Calculated properties

| formula | space group | functional | remark | result |
|---|---|---|---|---|
| SnInSb | P6$_{3}$mc | WC | - | lowest zone-center optical phonon frequency (negative if imaginary) 50.17 cm-1 |
| ordered Sr$_{0.2}$Ca$_{0.8}$O | C2/m | DFT (PBEsol) | - | K$_{0}$ 109 GPa |
| GaMgTlCl$_{6}$ | P312 | DFT-LDA | - | CBM effective mass 1.02 m0 |
| ZrV2C2 | Immm | HSE06 hybrid DFT | - | lowest zone-center optical phonon frequency (negative if imaginary) 190.0 cm-1 |
| ZnVGe | P4/nmm | SevenNet-l3i5 (machine-learned potential) | - | shear modulus (VRH average) 27.61 GPa; polycrystalline Young's modulus (Hill) 76.79 GPa; elastic stiffness coefficient c$_{11}$ 141.5 GPa; elastic stiffness coefficient c$_{12}$ 97.56 GPa; elastic stiffness coefficient c$_{13}$ 89.84 GPa; elastic stiffness coefficient c$_{33}$ 232.9 GPa |
| InAg$_{2}$PdCo | P3m1 | HSE06 hybrid DFT | - | calculated E$_{gap}$ 0.00 eV |
| Mg2CdSc6In3 | C2/m | DFT (PBEsol) | - | K$_{0}$ 67 GPa |
| Au$_{3}$BaB$_{2}$ | P6/mmm | DFT (PBEsol) | - | bulk resistivity × MFP, basal plane 13.02 10⁻¹⁶ Ω m²; ρλ figure of merit for c-axis transport 10.42 10⁻¹⁶ Ω m²; Poisson's ratio from the Hill-averaged bulk and shear moduli 0.329; isotropic aggregate V$_{P}$ 4.057 km s⁻¹; S-wave velocity of the polycrystalline material 2.050 km s⁻¹; elastic Debye temperature θ$_{D}$ 269.9 K |
| ordered InP$_{0.5}$Sb$_{0.5}$ | Cm | PET-OMAD-S (machine-learned potential) | - | shear modulus (VRH average) 22.77 GPa; polycrystalline Young's modulus (Hill) 59.43 GPa; Poisson's ratio from the Hill-averaged bulk and shear moduli 0.305; Vickers hardness predicted by an empirical model 3.438 GPa; isotropic aggregate V$_{P}$ 3.891 km s⁻¹; S-wave velocity of the polycrystalline material 2.060 km s⁻¹ |
| CuCsCl$_{2}$ | R-3m | HSE06 hybrid DFT | - | calculated minimum vertical band gap 4.961 eV |
| ordered Ba0.5Sr0.5FeN3 | #225 | HSE06 hybrid DFT | - | magnetic moment per atom 1.19 μ_B/atom |
| NiRh$_{2}$Hf | P4/mmm | RPA@r2SCAN | - | ΔE$_{f}$ -0.67 eV/atom |
| AlZnMg$_{4}$ | I422 | r2SCAN meta-GGA | - | ΔE$_{f}$ -0.02 eV/atom |
| YIn$_{3}$Sb$_{2}$S$_{6}$ | Cm | DFT (PBEsol) | doubtful | CBM effective mass 0.42 m0 |
| lutetium yttrium aluminum oxide Lu2YAlO6 | #148 | PET-OMAD-S (machine-learned potential) | without LO-TO splitting | highest phonon wavenumber at q = 0 (without LO–TO splitting) 618 cm-1 |
| YRh2Ga2 | Fmmm | HISS | - | volume 17.5 Å^3/atom |